One impact of a neutral 50 eV Kr atom on adsorbate-free buckled-dimer Si(100)-p(2×2) surface (normally incident on a substrate at 0 K, aimed 0.1 Å off the outermost silicon atom, along a line 0.10 Å from top-layer silicon and 1.82 Å from silicon 1.4 Å beneath the top, depths from the outermost substrate atom, negative on the vacuum side) was studied in r2SCAN molecular dynamics (remark: one trajectory, not a mean), where its projectile–nearest-atom separation at 1.2 fs equals 3.88 Å, its projectile–nearest-atom separation at 7.3 fs equals 3.23 Å, its projectile–nearest-atom separation at 13.4 fs equals 2.59 Å, its projectile–nearest-atom separation at 19.5 fs equals 1.99 Å, its projectile–nearest-atom separation at 26.2 fs equals 1.59 Å and its projectile–nearest-atom separation at 27.6 fs equals 1.59 Å.